Calculated properties

r²SCAN+rVV10 gives a top Zr atom (originally bonded to 6 F) carrying 3 hfac (the surface has 3 F fewer) on glassy ZrF₄ (1.39 nm² supercell) (remark: a state may be metastable; crowded by its periodic images; one site of one small amorphous model) a Bader charge of the Zr atom of 2.87 e, a total Bader charge of the ligands of -1.96 e, an outward displacement of the Zr atom of 0.09 Å, a length of the Zr atom's shortest bond to the surface of 2.09 Å and a number of the Zr atom's remaining bonds to the surface of 4.
r²SCAN+rVV10 predicts that a top Zr atom (originally bonded to 6 F; already out on the surface, 6.4 Å from its lattice site) carrying 3 acnac (the surface has 3 F fewer; acnac = 4-iminopent-2-en-2-olate) on fluorinated (1̄11) surface of monoclinic ZrO₂ with 18.0 F atoms per nm² (rebuilt surface, 1.33 nm² simulation cell) (remark: crowded by its periodic images; includes a rearrangement of the surface; the surface has many rebuilt forms, and lower ones may exist; the surface is metastable, as it has a lower form) has a Bader charge of the Zr atom of 2.70 e, a total Bader charge of the ligands of -1.65 e, an outward displacement of the Zr atom of 0.05 Å, a length of the Zr atom's shortest bond to the surface of 2.19 Å and a number of the Zr atom's remaining bonds to the surface of 2.